Simulation summary

Within rev-vdW-DF2, the step from cyclo[C(CH2CH3)(O)CHCHCHCHCH]* and O* (initial state) to cyclo[C(CH2CH3)(O)CHCCHCHCH]* and OH* (final state) on the Ru(0001) facet (remark: not checked against measurements) is found to have a reaction energy (each species adsorbed separately) of 1.03 eV.
Within rev-vdW-DF2, the reaction Al(CH3CH(CH3)O)I2* → AlI2* + CH3CH(CH3)O* on Al-terminated γ-TiAl(110) (remark: this method puts whole depositions too far uphill) is found to have a reaction energy (each species adsorbed separately) of 0.34 eV.
The ligand transfer F* + Sn(acac)2 → acac* + SnF(acac), which hands acac to a top Zr atom (originally bonded to 6 F) on β-phase ZrF4(-111) (1.80 nm² surface cell) was studied in HSE06-D3(BJ)//r2SCAN+rVV10 (remark: not checked against measurements), where its reaction energy (from the separated reactants to the separated products) equals -0.66 eV, its reaction energy (from the separated reactants to the adsorbed products, before desorption) equals -1.92 eV and its desorption energy of the gaseous product equals 1.27 eV.
Within rev-vdW-DF2, the splitting of AlH(CH3)2* into AlH(CH3)* and CH3* on the aluminum-terminated (001) face of theta-CuAl2 after preadsorption of 21.9 copper atoms per square nanometer (surface cell area 1.46 nm²) (remark: this method puts whole depositions too far uphill; the surface itself rearranges; the layer rearranges into a lower form than its reference; it may split as it lands; a bond is so stretched that an adsorbate may be little more than its pieces; an adsorbed state may be short-lived; the layer has a lower arrangement that the search missed; the layer is metastable) is found to have a reaction energy (each species adsorbed separately) of 0.51 eV.
the reaction Rh(Cp)* → Rh(cyclo[CCHCHCHCH])* + H* on Rh(211) was studied in optB88-vdW//rev-vdW-DF2 (remark: this method puts whole depositions too far uphill), where its reaction energy (each species adsorbed separately) equals 0.24 eV.
Within rev-vdW-DF2 on r2SCAN+rVV10 geometries, the reaction Si-H + HBr → Si-Br + H2 of one molecule with one Si-H bond in hydrogenated amorphous silicon carbonitride (SiCN:H) with 39% H (modelled as Si36N22C28H54) (mean over 3 typical bonds) (remark: the same calculation in r2SCAN+rVV10 missed its lab check on reaction energies; the glass is a bond-switching model) is found to have a reaction energy (from the free gas and the empty glass, with the by-product removed to the gas, negative if favourable) of -0.78 eV.
Within optB88-vdW//r2SCAN+rVV10, the reaction C3H9OSi* + H2O → C3H10OSi + OH* at a full inhibitor layer of (dimethylamino)trimethylsilane (bound by SiMe3(NMe2) + H* → SiC3H9* + C2H7N; 2.8 per nm²) on Cu2O(100) with 5.6 bridging OH per nm² (a model of copper's native oxide) (1.43 nm² cell) (remark: r2SCAN+rVV10 missed its lab check on layers' densities and losses) is found to have a reaction energy (from the separated reactants to the separated products) of 0.42 eV.
the reaction Al(N(CH3)2)F2* → Al(N(CH3)2)F* + F* on Al/Co-terminated CoAl(110) was studied in optB88-vdW//rev-vdW-DF2 (remark: this method puts whole depositions too far uphill), where its reaction energy (each species adsorbed separately) equals 0.68 eV.
the surface reaction C2H4* → CH2CH* + H* on the Si-terminated IrSi(011) surface (axes b < a < c) was studied in rev-vdW-DF2 (remark: not checked against measurements), where its reaction energy (each species adsorbed separately) equals 0.15 eV.
Within rev-vdW-DF2//r2SCAN+rVV10, the reaction O-H* + RuCpEt(CO)2 → O-Ru(C5H5)(CO)2* + C2H6 (RuCpEt(CO)2 = dicarbonyl(cyclopentadienyl)(ethyl)ruthenium) at a full inhibitor layer of (dimethylamino)trimethylsilane (bound by SiMe3(NMe2) + H* → SiC3H9* + C2H7N; 2.8 per nm²), less one molecule per cell, on a-SiO2 with an OH site density of 4.1 sites/nm² (1.45 nm² supercell) (remark: not checked against measurements; one patch of a glass that a learned potential made; the slab has a lower form) is found to have a reaction energy (from the separated reactants to the adsorbed products) of -0.03 eV and a reaction energy (from the separated reactants to the separated products) of -0.23 eV.
the reaction chain-C6* → CCCC* + C2* on Mo(321) (chain-C6: a chain of bare carbon atoms) was studied in rev-vdW-DF2 (remark: not checked against measurements), where its reaction energy (each species adsorbed separately) equals -0.60 eV.
Within optB88-vdW//rev-vdW-DF2, the dissociation of adsorbed SiHF2 into adsorbed SiF2 and H on W(110) (remark: not checked against measurements) is found to have a reaction energy (each species adsorbed separately) of -0.11 eV.
CH4_ads → CH3_ads + H_ads on silicon-terminated tetragonal WSi2(112) was studied in rev-vdW-DF2 (remark: not checked against measurements), where its reaction energy (each species adsorbed separately) equals -0.87 eV.
The reaction GeH3* → GeH* + H2(g) (elimination from an adsorbed fragment; the group's H leaves with one of its own H atoms) at two bonded surface atoms (Si-GeH3 and Si-H) on otherwise H-covered Si(110) (1.25 nm² cell) was studied in HSE06-D3(BJ)//r2SCAN+rVV10 (remark: not checked against measurements; the surface rearranged as it relaxed), where its reaction energy (to the separated products) equals 1.39 eV, its reaction energy (to the adsorbed products, before desorption) equals 1.25 eV and its desorption energy of the gaseous product equals 0.14 eV.
CH3CHCH2N(CH3)CH3(ads) → CH3CHCHN(CH3)CH3(ads) + H(ads) on NiSi(111) with mixed Ni/Si termination was studied in optB88-vdW//rev-vdW-DF2 (remark: not checked against measurements), where its reaction energy (each species adsorbed separately) equals -0.10 eV.
The reaction Si-H + HF → Si-F + H2 of one molecule with one Si-H bond in hydrogenated amorphous silicon carbide (SiC:H) with 42% H (modelled as Si40C44H60) (mean over 3 typical bonds) was studied in rev-vdW-DF2 on r2SCAN+rVV10 geometries (remark: the same calculation in r2SCAN+rVV10 missed its lab check on reaction energies; the glass is a bond-switching model), where its reaction energy (from the free gas and the empty glass, with the by-product removed to the gas, negative if favourable) equals -1.23 eV.
The reaction Si-H + H2O → Si-OH + H2 of one molecule with one Si-H bond in amorphous SiN:H containing 20 at.% hydrogen (modeled as Si44N62H26) (local environment of one 1.48 Å bond selected for an energetically low transition state: target Si linked to 1 H and 3 N, outgoing H to 1 Si) was studied in rev-vdW-DF2 on r2SCAN+rVV10 geometries (remark: the same calculation in r2SCAN+rVV10 missed its lab check on reaction energies; the glass is a bond-switching model), where its reaction energy (from the free gas and the empty glass, with the by-product removed to the gas, negative if favourable) equals -1.15 eV.
the surface reaction CH2NC(CH3)NC* + O* ⟶ CHNC(CH3)NC* + OH* on the Ni(111) slab was studied in RPBE//rev-vdW-DF2 (remark: not checked against measurements), where its reaction energy (each species adsorbed separately) equals 0.12 eV.
ScHBr2(ads) → ScBr2(ads) + H(ads) on Al3Sc(111) with mixed Al/Sc termination was studied in r2SCAN+rVV10//rev-vdW-DF2 (remark: this method puts whole depositions too far uphill), where its reaction energy (each species adsorbed separately) equals -0.13 eV.
SiCl3_ads → SiCl2_ads + Cl_ads on silicon-terminated tetragonal MoSi2(112) was studied in rev-vdW-DF2 (remark: not checked against measurements), where its reaction energy (each species adsorbed separately) equals -0.32 eV.
Within r2SCAN+rVV10//rev-vdW-DF2, dissociation of adsorbed CH3C(CH3)NCCH3 into CH3C(CH2)NCCH3* and H* on Si-terminated CoSi2(111) (remark: not checked against measurements) is found to have a reaction energy (each species adsorbed separately) of 0.03 eV.
The reaction Ge-H* + PCl3 → Ge-Cl* + PHCl2 on Ge(100)-(2×1), with one H on each dimer atom (1.28 nm² cell) was studied in HSE06-D3(BJ)//r2SCAN+rVV10 (remark: not checked against measurements), where its reaction energy (from the separated reactants to the adsorbed products) equals -0.93 eV, its reaction energy (from the separated reactants to the separated products) equals -0.53 eV and its desorption energy of the gaseous product equals 0.40 eV.
dissociation of adsorbed CH2C(C)N into CH2CC* and N* on Al-terminated Al3Ta(110) was studied in r2SCAN+rVV10//rev-vdW-DF2 (remark: not checked against measurements), where its reaction energy (each species adsorbed separately) equals 0.41 eV.
the reaction SiHOCH(CH2N(CH3)2)(CH3)* → dmap* + SiH* on Si-terminated NiSi2(111) (dmap: 1-dimethylamino-2-propoxide) was studied in r2SCAN+rVV10//rev-vdW-DF2 (remark: not checked against measurements), where its reaction energy (each species adsorbed separately) equals -0.42 eV.